| compound | system | theory | remark | result |
|---|---|---|---|---|
| an O vacancy with added H near the interface of amorphous La2O3 on amorphous SiO2 | 0.5 Å into the amorphous La2O3 from interface 1 | r2SCAN | one site in one model; the glass itself may hold the carrier; includes a wider rearrangement of the stack; the same calculation in HSE06 missed its lab check | (+1/-1) charge transition level above the a-La2O3 VBM 2.99 eV |
| an O vacancy with added 2 H near the interface of amorphous La2O3 on amorphous HfO2 | 0.5 Å into the amorphous HfO2 from interface 1 | HSE06 | one site in one model; a metastable level; the glass itself may hold the carrier; this method missed its lab check | (0/-1) charge transition level above the a-La2O3 VBM 4.43 eV; (-1/-2) charge transition level above the a-La2O3 VBM 4.11 eV |